* α-cristobalite SiO2(101) with 4.9 single silanols per nm², surface Si atom (bonded to 3 O, and to C of the adsorbate; 1.7 Å below the adsorbate-free surface's top heavy atom) beside reacted C2F4 (turned into C2HF4O (with OH from the slab, on Si)), coverage 0.61 per nm²: r2SCAN+rVV10 (remark: other products may be lower) Si-O bond distance 1.61 Å, substrate–adsorbate bond distance d(Si–C) 1.93 Å
* Si(100)-(2×1), with one OH and one H on each dimer, and every OH on the same side of the row, surface Si atom (bonded to O and 2 Si, and to O of the adsorbate; 1.5 Å below the adsorbate-free surface's top heavy atom) beside reacted CF3COOH (inserted into a surface Si-Si bond), coverage 0.85 per nm²: r2SCAN+rVV10 (remark: other products may be lower) Si-O bond distance 1.65 Å, shortest Si–Si bond length 2.32 Å, longest Si–Si bond length 2.37 Å, substrate–adsorbate bond distance d(Si–O) 1.67 Å
* amorphous HfO2 surface at a coverage of 6.7 OH per nm², Si atom (bonded to O and 3 C) of intact adsorbed SiMe3(OMe), θ = 0.84 nm⁻²: r2SCAN+rVV10 (remark: one small patch, and a learned potential made the glass) Si-O bond distance 1.70 Å, shortest Si-C bond distance 1.85 Å, max. Si-C bond distance 1.87 Å, height relative to the topmost heavy atom of the surface before adsorption 0.0 Å